Li1 Na5 S6 (space group Amm2) by DFT (LDA) -> E_form -0.95 eV atom⁻¹
K2PtCl6-type potassium hexachlorotitanate(IV) by DFT-PBE -> E_form -1.82 eV atom⁻¹; vs experiment: formation enthalpy -1747 kJ/mol
Nb1 Se6 Sr2 Ti1 (space group P-3m1) by DFT (LDA) -> E_form -1.32 eV atom⁻¹
As2 Ga5 In1 Sb4 (space group P3m1) by DFT-PBEsol -> E_form -0.16 eV atom⁻¹
C1 Ge2 Sn3 (space group P3m1) by PET-OMat-S (machine-learned potential) -> E_form 0.48 eV atom⁻¹
Ge6 Mn3 Nb3 Y1 (space group P6mm) by MACE-MPA-0 (machine-learned potential) -> E_form -0.33 eV atom⁻¹
Ca1 Cd4 La1 (space group F-43m) by AM05 (remark: doubtful: it includes the strain energy of another functional's geometry) -> E_form -0.35 eV atom⁻¹
Al1 Mo1 Ni2 (space group Fm-3m) by DFT-PBE (remark: doubtful: it includes the strain energy of another functional's geometry) -> E_form -0.17 eV atom⁻¹
Cr8 Fe3 Mg1 O16 (space group P-4m2) by PBE+U -> E_form -2.29 eV atom⁻¹
ScInN2 (space group P4/mmm) by DFT-PBEsol -> E_form -0.92 eV atom⁻¹
Ba4 Hf1 O12 Pb2 Sn1 (space group P4/mmm) by DFT (LDA) (remark: doubtful: it includes the strain energy of another functional's geometry) -> E_form -2.65 eV atom⁻¹
O2 Sn1 Zn1 (space group P4/nmm) by rev-vdW-DF2 -> E_form -1.32 eV atom⁻¹
GaAlBi2 (space group P3m1) by PBEsol+D3(BJ) -> E_form 0.15 eV atom⁻¹
TaNbP2 (space group C2) by DFT-PBEsol -> E_form -1.07 eV atom⁻¹
Cd2 Hg1 S2 Se1 (space group P3m1) by DFT-PBE -> E_form -0.45 eV atom⁻¹
Na2PNO6 (space group Pm) by AM05 -> E_form -1.48 eV atom⁻¹
Pd1 Pt3 (space group R-3m) by SCAN (remark: doubtful: it includes the strain energy of another functional's geometry) -> E_form -0.03 eV atom⁻¹
ordered MnSe0.5Te0.5 (space group P-6m2) by DFT-PBEsol (remark: doubtful: it includes the strain energy of another functional's geometry) -> E_form -0.19 eV atom⁻¹
ordered CaCl1.5Br0.5 (space group P-6m2) by DFT-PBE -> E_form -2.21 eV atom⁻¹
Al4 Ni1 Pt1 Ru2 (space group Pm) by DFT-PBEsol (remark: doubtful: it includes the strain energy of another functional's geometry) -> E_form -0.42 eV atom⁻¹
Ge2Ti2Te5 (space group P-3m1) by rev-vdW-DF2 -> E_form -0.35 eV atom⁻¹
Mo1 S4 Ta1 (space group R3m) by PET-OMat-S (machine-learned potential) (remark: doubtful: it includes the strain energy of another functional's geometry) -> E_form -0.93 eV atom⁻¹
InBN2 (space group Pmma) by DFT (LDA) (remark: doubtful: it includes the strain energy of another functional's geometry) -> E_form -0.32 eV atom⁻¹
BaPd2As2 (space group C2/m) by DFT-PBEsol (remark: doubtful: it includes the strain energy of another functional's geometry) -> E_form -0.75 eV atom⁻¹